First-principles data

crystal; symmetry; system; method; remark; result
barium nickel zinc arsenide (BaNiZnAs2); #119; (100) surface plane, t_film = 6.1 Å; DFT-PBEsol; -; DOS within ~0.2 eV of EF 0.709 states/eV per atom
In2GaPSb2; I-4m2; (100) surface, 4.4 Å film; mBEEF; -; EA 4.0 eV
Ga2Al3As4Sb; #44; -; HISS; -; theoretical band gap Eg 1.8 eV
Na2PtSe2; Cmc21; -; MACE-MPA-0 (machine-learned potential); -; volume per atom 23 Å³/atom
IrP2; P21/c; (010) surface, 5.8 Å film; DFT-PBEsol; -; surface energy σ 1.8 J/m^2
MgAs4; P21/c; -; DFT-PBEsol; -; "589 nm reflectivity 43.34 %; refractive index at 589 nm 4.327; extinction coefficient k at 589 nm 1.473; refractive index at 193 nm 1.258; extinction coefficient k at 193 nm 2.417"
yttrium gallium oxide (YGaO3); #15; -; r2SCAN+D3(BJ); -; "theoretical widest DOS gap near the Fermi level EF 4.108 eV; theoretical HOMO-LUMO gap 4.108 eV"
intermetallic Ni2In3; #164; Zr_{In} (11-fold site), 1 in every 27 substituted; SevenNet-l3i5 (machine-learned potential); -; substitution energy E_sub -0.4 eV
intermetallic Pd2Ni; #139; (001) surface plane, t_film = 16.3 Å; DFT-HSE06; doubtful: the cells may be in different spin or electronic states, so their differences needn't come from the stated change; magnetic moment per atom 0.6 μ_B/atom
BaSrZnWO6; F-43m; neutral Zn-on-Sr antisite, 40-atom cell, from the pure elements; DFT-r2SCAN; doubtful: the cell's symmetry or starting geometry may have kept it from a lower structure; formation energy 7.4 eV
intermetallic SrCaNiZn; #160; (11-20) surface plane, t_film = 8.3 Å; AM05; doubtful; DOS within ~0.2 eV of EF 0.509 states/eV per atom
niobium gallium nitride (Nb3GaN); #63; -; DFT-r2SCAN; -; "density 8.294 g/cm3; mean nearest-neighbour distance 2.270 Å; lattice parameter a 3.300 Å; lattice parameter b 10.56 Å; unit-cell parameter c 8.327 Å; average distance d_avg from Nb to the 2 nearest atoms 2.186 Å"
strontium lanthanum oxide (Sr2La2O5); #64; (001) surface plane, t_film = 13.6 Å; DFT-PBEsol; -; surface energy σ 1.3 J/m^2
calcium lanthanum zirconium oxide (CaLa2ZrO6); #148; (10-10) surface plane, t_film = 3.4 Å; r2SCAN+D3(BJ)-ATM; -; EA 1.4 eV
intermetallic Rh2Pt9Au; #123; Ag_{Rh}, 1 in every 4 substituted; DFT (LDA); -; DOS within ~0.4 eV of EF 1.432 states/eV per atom
KPtF6 (potassium hexafluoroplatinate(V)); #166; (11-20) surface plane, t_film = 3.8 Å; SOGGA; doubtful: it includes the strain energy of another functional's geometry; surface energy σ 0.1 J/m^2